1. Al2O3: α-Al2O3 with 1 C, 1 N and 1 H added, and 1 Al removed, in charge state −1, structure 196b3b: our DFT code (PBEsol) energy from the start -1.03 eV
2. Sc2TiO5 (C2/m): r2SCAN+U, scaled to measurement energy of Mn⁴⁺'s ²E line from r2SCAN+U 1.81 eV
3. YAlO3 (R-3c): DD-r2SCANH with spin-orbit coupling excess of the least direct gap over the band gap by DD-r2SCANH 0.05 eV
4. Ba7Cu4S4 (P-3m1): DFT (PBE) formation energy -1.15 eV/atom
5. FeBrCl (P2221): r2SCAN+rVV10 formation energy -0.85 eV/atom
6. HgTaSeS (P3m1): r2SCAN+rVV10 (remark: the magnetic order is undecided) magnetic moment 0.05 μB/atom
7. rock-salt HfN (Fm-3m): DFT (PBE) magnetic moment 0.00 μB/atom
8. K2PdAs2 (Cmcm): HSE06 hybrid DFT calculated least direct gap 1.59 eV
9. K2SiS3 (C2/m): r2SCAN+U ΔSCF, scaled to measurement estimated energy of Eu²⁺'s lowest 4f-5d absorption 2.53 eV
10. Ba4ZnO2N2 (I4/mmm): r2SCAN+rVV10 formation energy -1.61 eV/atom
11. AgSb3P12 (Pnma): r2SCAN meta-GGA magnetic moment 0.00 μB/atom
12. LaTe3 (Cmcm): vdW-DF3-opt2 density 6.79 g/cm³, energy above competing phases -7 meV/atom, states at Fermi level 0.26 per eV per atom [expt.: density = 6.88 g/cm³ (orthorhombic (pseudotetragonal))]
13. Re2RuOs2 (Ama2): r2SCAN meta-GGA volume 14.2 Å³/atom
14. LiSiBO4 (112) surface (I-4): r2SCAN meta-GGA surface energy 1.28 J/m2
15. RhCu4Zn (Cmmm): r2SCAN meta-GGA volume 12.2 Å³/atom
16. CaRu2Si2 (I4/mmm): r2SCAN meta-GGA density 5.88 g/cm³, cohesive energy 5.59 eV/atom, states at Fermi level 0.289 per eV per atom
17. BaEuO2 (R-3m): r2SCAN meta-GGA density 7.29 g/cm³, energy above competing phases 22 meV/atom, cohesive energy 5.35 eV/atom, states at Fermi level 0.76 per eV per atom
18. Au/Pd(100) (ε = +2%, T = 360 K, F = 0.2 ML/s): VASP (PBE) terrace barrier 0.644 eV, descent barrier 0.518 eV, log10 of the islands per cm² 12.73, seed left bare at 1 ML 3.53 %, atoms swapped into the seed 0.6 %
19. CaAuAl (Pnma): DFT (PBE) volume 21.7 Å³/atom
20. LiBaBi (P63/mmc): HSE06+D3 formation energy -1.05 eV/atom
21. ZrGeSi (Cmcm): r2SCAN meta-GGA density 6.06 g/cm³, energy above competing phases 6 meV/atom, cohesive energy 5.39 eV/atom, states at Fermi level 0.20 per eV per atom
22. CdW2S7 (010) surface (C2): r2SCAN+rVV10 (remark: may be polar) surface energy 0.34 J/m2
23. Hf2N2Te (P-3m1): HSE06 hybrid DFT calculated band gap 0.00 eV
24. KLaBe4N4 (P4/nbm), gap: HSE06, wavelength: 589, thickness: 500: r2SCAN meta-GGA calculated Kane energy of the transition across the least direct gap 0.00 eV
25. ZrPd2Au (I4/mmm): DFT (PBE) calculated band gap 0.00 eV
26. beta-Y2Si2O7 (C2/m): DFT-LDA formation energy -3.58 eV/atom
27. Li5HO2 (Imm2): r2SCAN meta-GGA density 1.54 g/cm³, energy above competing phases 47 meV/atom
28. Ni3TiS5 (P-3m1): DFT (PBE) formation energy -0.65 eV/atom
29. Ru-covered Re(0001) under a strain of −2% at 180 °C: VASP (RPBE) d-band centre -1.39 eV, lowest exchange energy with the second layer 0.36 eV, CO adsorption energy -1.50 eV, CO coverage 0.29 ML
30. Ba2SrPt (P3m1): r2SCAN+rVV10 magnetic moment 0.00 μB/atom
31. BaSnOI2 (C2/m): r2SCAN+rVV10 formation energy -1.75 eV/atom
32. BiMn2O6 (C2/m): r2SCAN+U formation energy -1.59 eV/atom